Relaxed structures from a DFT study of the Si adatom on Si/W-terminated C11b WSi2(110)

They can include metastable forms and reference structures, such as a clean host or a free molecule. Learned potentials proposed many of the starting structures, and made any amorphous part.

The clean face (10 Si and 5 W atoms), relaxed in r2SCAN with the first 6 atoms held:
15
Lattice="4.5145 0 0 2.2301 3.9252 0 0 0 24" pbc="T T F"
W 0 0 6.5
Si 2.258 1.314 6.5
Si 4.486 2.611 6.5
Si 1.114 0.648 8.771
W 3.372 1.963 8.771
Si 5.631 3.277 8.771
W 0 0 11.027
Si 2.251 1.31 11.043
Si 4.494 2.615 11.043
Si 1.116 0.649 13.331
W 3.372 1.963 13.277
Si 5.629 3.276 13.331
W 0 0 15.461
Si 2.288 1.331 15.618
Si 4.457 2.594 15.618

A slab (80 Si and 40 W atoms), relaxed in r2SCAN with the first 48 atoms held:
120
Lattice="11.3134 -3.9252 0 2.1757 11.7757 0 0 0 24" pbc="T T F"
Si 9.057 -2.611 6.5
Si 6.771 -1.314 6.5
Si 11.285 -1.314 6.5
W 0 0 6.5
W 4.514 0 6.5
W 9.029 0 6.5
Si 2.258 1.314 6.5
Si 6.773 1.314 6.5
Si 11.287 1.314 6.5
Si 4.486 2.611 6.5
Si 9.001 2.611 6.5
W 2.23 3.925 6.5
W 6.745 3.925 6.5
W 11.259 3.925 6.5
Si 4.489 5.24 6.5
Si 9.003 5.24 6.5
Si 2.202 6.536 6.5
Si 6.716 6.536 6.5
Si 11.231 6.536 6.5
W 4.46 7.85 6.5
W 8.975 7.85 6.5
Si 2.204 9.165 6.5
Si 6.718 9.165 6.5
Si 4.432 10.461 6.5
W 5.657 -1.963 8.771
W 10.171 -1.963 8.771
Si 3.401 -0.648 8.771
Si 7.915 -0.648 8.771
Si 1.114 0.648 8.771
Si 5.628 0.648 8.771
Si 10.143 0.648 8.771
W 3.372 1.963 8.771
W 7.887 1.963 8.771
Si 1.116 3.277 8.771
Si 5.631 3.277 8.771
Si 10.145 3.277 8.771
Si 3.344 4.574 8.771
Si 7.859 4.574 8.771
Si 12.373 4.574 8.771
W 1.088 5.888 8.771
W 5.602 5.888 8.771
W 10.117 5.888 8.771
Si 3.346 7.202 8.771
Si 7.861 7.202 8.771
Si 12.375 7.202 8.771
Si 5.574 8.499 8.771
Si 10.089 8.499 8.771
W 3.318 9.813 8.771
Si 9.05 -2.615 11.043
Si 6.778 -1.31 11.043
Si 11.292 -1.31 11.043
W 0 0 11.026
W 4.514 0 11.026
W 9.029 0 11.026
Si 2.251 1.31 11.043
Si 6.766 1.31 11.043
Si 11.28 1.31 11.043
Si 4.493 2.615 11.043
Si 9.008 2.615 11.043
W 2.23 3.925 11.026
W 6.745 3.925 11.026
W 11.259 3.925 11.026
Si 4.481 5.236 11.043
Si 8.996 5.235 11.043
Si 2.209 6.54 11.043
Si 6.723 6.54 11.043
Si 11.238 6.54 11.043
W 4.46 7.85 11.026
W 8.975 7.85 11.026
Si 2.197 9.161 11.043
Si 6.712 9.161 11.043
Si 4.439 10.466 11.043
W 5.657 -1.963 13.275
W 10.171 -1.963 13.275
Si 3.399 -0.649 13.331
Si 7.913 -0.649 13.331
Si 1.116 0.649 13.331
Si 5.63 0.649 13.331
Si 10.145 0.649 13.331
W 3.372 1.963 13.275
W 7.887 1.963 13.275
Si 1.115 3.276 13.331
Si 5.629 3.276 13.331
Si 10.143 3.276 13.331
Si 3.346 4.574 13.331
Si 7.86 4.574 13.331
Si 12.375 4.574 13.331
W 1.088 5.888 13.275
W 5.602 5.888 13.275
W 10.117 5.888 13.275
Si 3.345 7.201 13.331
Si 7.859 7.201 13.331
Si 12.373 7.201 13.331
Si 5.576 8.5 13.331
Si 10.09 8.5 13.331
W 3.318 9.813 13.275
W 0 0 15.461
W 4.514 0 15.461
W 9.029 0 15.461
W 2.23 3.925 15.461
W 6.745 3.925 15.461
W 11.259 3.925 15.461
W 4.46 7.85 15.461
W 8.975 7.85 15.461
Si 9.088 -2.593 15.617
Si 6.74 -1.332 15.617
Si 11.255 -1.332 15.617
Si 2.289 1.332 15.617
Si 6.803 1.332 15.617
Si 11.318 1.332 15.617
Si 4.456 2.593 15.617
Si 8.97 2.593 15.617
Si 4.519 5.257 15.617
Si 9.034 5.257 15.617
Si 2.171 6.518 15.617
Si 6.686 6.518 15.617
Si 11.2 6.518 15.617
Si 2.235 9.183 15.617
Si 6.749 9.183 15.617
Si 4.401 10.444 15.617

A slab (81 Si and 40 W atoms), relaxed in r2SCAN with the first 48 atoms held:
121
Lattice="11.3134 -3.9252 0 2.1757 11.7757 0 0 0 24" pbc="T T F"
Si 9.057 -2.611 6.5
Si 6.771 -1.314 6.5
Si 11.285 -1.314 6.5
W 0 0 6.5
W 4.514 0 6.5
W 9.029 0 6.5
Si 2.258 1.314 6.5
Si 6.773 1.314 6.5
Si 11.287 1.314 6.5
Si 4.486 2.611 6.5
Si 9.001 2.611 6.5
W 2.23 3.925 6.5
W 6.745 3.925 6.5
W 11.259 3.925 6.5
Si 4.489 5.24 6.5
Si 9.003 5.24 6.5
Si 2.202 6.536 6.5
Si 6.716 6.536 6.5
Si 11.231 6.536 6.5
W 4.46 7.85 6.5
W 8.975 7.85 6.5
Si 2.204 9.165 6.5
Si 6.718 9.165 6.5
Si 4.432 10.461 6.5
W 5.657 -1.963 8.771
W 10.171 -1.963 8.771
Si 3.401 -0.648 8.771
Si 7.915 -0.648 8.771
Si 1.114 0.648 8.771
Si 5.628 0.648 8.771
Si 10.143 0.648 8.771
W 3.372 1.963 8.771
W 7.887 1.963 8.771
Si 1.116 3.277 8.771
Si 5.631 3.277 8.771
Si 10.145 3.277 8.771
Si 3.344 4.574 8.771
Si 7.859 4.574 8.771
Si 12.373 4.574 8.771
W 1.088 5.888 8.771
W 5.602 5.888 8.771
W 10.117 5.888 8.771
Si 3.346 7.202 8.771
Si 7.861 7.202 8.771
Si 12.375 7.202 8.771
Si 5.574 8.499 8.771
Si 10.089 8.499 8.771
W 3.318 9.813 8.771
Si 9.052 -2.614 11.045
Si 6.776 -1.311 11.045
Si 11.291 -1.314 11.045
W 0.004 0.001 11.038
W 4.51 -0.001 11.038
W 9.026 -0.001 11.024
Si 6.761 1.307 11.046
Si 11.275 1.31 11.033
Si 4.489 2.61 11.046
Si 9.006 2.615 11.037
W 2.228 3.923 11.025
W 6.743 3.921 11.02
W 11.26 3.93 11.02
Si 4.482 5.232 11.032
Si 8.998 5.235 11.037
Si 2.208 6.543 11.032
Si 6.728 6.54 11.033
Si 11.243 6.544 11.046
W 4.463 7.852 11.025
W 8.978 7.851 11.024
Si 2.201 9.166 11.046
Si 6.713 9.165 11.045
Si 2.252 1.309 11.058
Si 4.438 10.466 11.058
W 12.391 1.977 13.248
W 5.613 5.874 13.248
W 10.17 -1.961 13.284
Si 7.909 -0.651 13.329
Si 10.139 0.659 13.322
W 3.373 1.963 13.303
W 7.886 1.963 13.267
Si 1.104 3.295 13.318
Si 5.624 3.269 13.327
Si 10.139 3.279 13.314
Si 3.348 4.587 13.304
Si 7.865 4.572 13.314
Si 12.38 4.582 13.327
W 10.118 5.888 13.267
Si 3.342 7.189 13.304
Si 7.864 7.192 13.322
Si 5.586 8.48 13.318
Si 10.095 8.502 13.329
W 3.318 9.812 13.303
W 7.834 9.811 13.284
Si 3.397 -0.651 13.379
Si 5.625 0.646 13.356
Si 1.117 0.651 13.379
Si 12.379 7.205 13.356
W 6.755 3.906 15.443
W 11.249 3.945 15.443
W 2.228 4.008 15.434
W 4.462 7.768 15.434
W 0.036 0.029 15.55
W 4.478 -0.029 15.55
W 9.013 0.007 15.454
W 8.991 7.844 15.454
Si 9.093 -2.607 15.614
Si 6.735 -1.318 15.614
Si 11.237 -1.266 15.614
Si 6.781 1.314 15.591
Si 11.307 1.358 15.595
Si 2.221 1.569 15.632
Si 8.973 2.595 15.606
Si 4.531 5.205 15.58
Si 9.031 5.255 15.606
Si 6.696 6.492 15.595
Si 11.222 6.537 15.591
Si 2.16 6.571 15.579
Si 6.767 9.117 15.614
Si 4.47 10.207 15.632
Si 4.47 2.646 15.652
Si 2.22 9.13 15.651
Si 2.257 0 17.264

A slab (81 Si and 40 W atoms), relaxed in r2SCAN with the first 48 atoms held:
121
Lattice="11.3134 -3.9252 0 2.1757 11.7757 0 0 0 24" pbc="T T F"
Si 9.057 -2.611 6.5
Si 6.771 -1.314 6.5
Si 11.285 -1.314 6.5
W 0 0 6.5
W 4.514 0 6.5
W 9.029 0 6.5
Si 2.258 1.314 6.5
Si 6.773 1.314 6.5
Si 11.287 1.314 6.5
Si 4.486 2.611 6.5
Si 9.001 2.611 6.5
W 2.23 3.925 6.5
W 6.745 3.925 6.5
W 11.259 3.925 6.5
Si 4.489 5.24 6.5
Si 9.003 5.24 6.5
Si 2.202 6.536 6.5
Si 6.716 6.536 6.5
Si 11.231 6.536 6.5
W 4.46 7.85 6.5
W 8.975 7.85 6.5
Si 2.204 9.165 6.5
Si 6.718 9.165 6.5
Si 4.432 10.461 6.5
W 5.657 -1.963 8.771
W 10.171 -1.963 8.771
Si 3.401 -0.648 8.771
Si 7.915 -0.648 8.771
Si 1.114 0.648 8.771
Si 5.628 0.648 8.771
Si 10.143 0.648 8.771
W 3.372 1.963 8.771
W 7.887 1.963 8.771
Si 1.116 3.277 8.771
Si 5.631 3.277 8.771
Si 10.145 3.277 8.771
Si 3.344 4.574 8.771
Si 7.859 4.574 8.771
Si 12.373 4.574 8.771
W 1.088 5.888 8.771
W 5.602 5.888 8.771
W 10.117 5.888 8.771
Si 3.346 7.202 8.771
Si 7.861 7.202 8.771
Si 12.375 7.202 8.771
Si 5.574 8.499 8.771
Si 10.089 8.499 8.771
W 3.318 9.813 8.771
Si 9.049 -2.614 11.039
Si 6.776 -1.308 11.042
Si 11.295 -1.307 11.046
W 0.002 0.002 11.026
W 4.513 0.003 11.035
W 9.029 0 11.025
Si 6.762 1.308 11.046
Si 11.281 1.309 11.042
Si 9.008 2.615 11.039
W 2.231 3.923 11.035
W 6.742 3.924 11.026
W 11.258 3.927 11.02
Si 4.477 5.235 11.046
Si 8.996 5.236 11.036
Si 2.209 6.538 11.042
Si 6.723 6.541 11.039
Si 11.237 6.54 11.036
W 8.975 7.849 11.02
W 4.46 7.851 11.025
Si 2.197 9.16 11.039
Si 6.71 9.163 11.042
Si 4.442 10.467 11.046
Si 2.258 1.315 11.055
Si 4.485 2.611 11.055
W 5.655 -1.96 13.267
W 10.164 -1.963 13.269
Si 7.908 -0.649 13.327
Si 1.104 0.643 13.314
Si 10.149 0.65 13.327
W 3.372 1.963 13.325
W 7.893 1.964 13.268
Si 5.639 3.283 13.314
Si 10.145 3.274 13.324
Si 7.872 4.582 13.307
Si 12.375 4.571 13.324
W 1.089 5.886 13.267
W 5.606 5.893 13.269
W 10.116 5.888 13.267
Si 3.341 7.197 13.327
Si 7.857 7.205 13.324
Si 12.36 7.194 13.307
Si 5.578 8.504 13.327
Si 10.087 8.503 13.324
W 3.313 9.808 13.268
Si 3.399 -0.647 13.364
Si 5.627 0.649 13.364
Si 1.116 3.277 13.364
Si 3.344 4.573 13.364
W 6.784 3.949 15.44
W 13.448 7.827 15.44
W 4.494 0.035 15.544
W 9.028 0 15.453
W 2.249 3.891 15.544
W 11.27 3.906 15.451
W 4.46 7.851 15.454
W 8.963 7.87 15.451
Si 9.069 -2.602 15.608
Si 6.73 -1.312 15.596
Si 11.228 -1.349 15.617
Si 2.138 1.245 15.625
Si 6.829 1.35 15.617
Si 11.326 1.312 15.595
Si 8.987 2.602 15.608
Si 4.606 2.681 15.625
Si 4.546 5.271 15.617
Si 9.051 5.268 15.617
Si 2.183 6.501 15.595
Si 6.702 6.53 15.608
Si 11.182 6.508 15.617
Si 2.217 9.172 15.608
Si 6.736 9.201 15.595
Si 4.373 10.43 15.617
Si 3.371 1.963 17.422
